Simulation summary

Formula; Case; Method; Remark; Result
bare TiN(100); "reaction RuCpEt(CO)2 → Ru(C5H5)Et(CO)* + CO* (RuCpEt(CO)2 = dicarbonyl(cyclopentadienyl)(ethyl)ruthenium) at a full inhibitor layer of acetic acid (bound by AcOH → C2H3O2* + ½ H2; 5.6 per nm²), less one molecule per cell,, 1.78 nm² cell"; r2SCAN+rVV10; -; "atoms-in-molecules (AIM) charge of the reacting Ti atom at the transition state 1.83 e; atoms-in-molecules (AIM) charge of the reacting Ru atom at the transition state 0.82 e; atoms-in-molecules (AIM) charge of the reacting C atom at the transition state 0.90 e"
amorphous HfO₂ surface bearing 6.7 OH groups per nm²; "reaction O-H* + HfCl4 → O-HfCl3* + HCl at a full inhibitor layer of benzotriazole (bound by benzotriazole + OH* → C6H4N3* + H2O; 4.2 per nm²), cell footprint 1.19 nm²"; r2SCAN+rVV10; one patch of a glass that a learned potential made; TS bond length of the reacting H–Cl pair 1.37 angstrom
clean W(110); "reaction Hf(NEtMe)4 → Hf(NEtMe)3* + NEtMe* (Hf(NEtMe)4 = tetrakis(ethylmethylamido)hafnium) at a full inhibitor layer of aniline (bound by aniline → C6H6N* + ½ H2; 2.7 per nm²), 1.48 nm² supercell, gas pressure 10 Pa"; transition-state theory on rev-vdW-DF2//r2SCAN+rVV10; "not checked against measurements; from a constrained structure, not a true saddle; the inhibitors move aside, over an unknown barrier; with estimated vibrations"; common logarithm of the forward reaction rate coefficient (per second, from the adsorbed state) at 250 °C -23.7
bare Cu(111); "reaction C2H5S* → C2H5* + S* at a full inhibitor layer of diethyl disulfide (bound by Et2S2 → 2 C2H5S*; 2.7 per nm²), 1.48 nm² cell"; RPBE//r2SCAN+rVV10; "r2SCAN+rVV10 missed its lab check on layers' densities and losses; the products may lie far above their lowest places"; E_rxn, adsorbed final state 0.69 eV